Simulation summary

Task: estimate the r²SCAN result for tetragonal WMnPt6 (P4/mmm, No. 123) (remark: metallic, and in good metals electrons carry most of the heat).
Answer: K/G 2.45, longitudinal speed of sound 4.50 km/s, transverse acoustic velocity 2.31 km/s, Debye velocity 2.59 km/s, Debye temperature 311 K and theoretical minimum κ_L 0.83 W m⁻¹ K⁻¹

Task: estimate the r2SCAN+rVV10 result for monoclinic Cs2TlBi (P21/m, No. 11).
Answer: formation enthalpy -0.42 eV atom⁻¹